| Formula | Case | Functional | Remark | Mean nearest-neighbor distance of C [Å] | Displacement of C from the lattice site [Å] | Mean nearest-neighbor distance of the replaced atom in the undoped host [Å] |
|---|---|---|---|---|---|---|
| carbon-doped 2H-WS2 (P63/mmc) at a doping level of 7.7×10²⁰ atoms/cm³ (2.08% S-site substitution) | bulk, supercell model with neutral dopants, fixed undoped r2SCAN+rVV10 lattice, Wyckoff site symmetry 3m | r2SCAN+rVV10 | not checked against measurements | 2.026 | 0.64 | 2.409 |